DFT results

Mg substituting for Si at the (011) twin boundary in C54 TiSi2, substituting for Si 2.0 Å from the boundary plane, one solute atom per 1.13 nm², with a the shortest axis and c the longest
functional: r²SCAN
remark: not checked against measurements
solute segregation energy, referenced to a substitutional site in bulk TiSi₂ (negative values favour segregation): 0.02 eV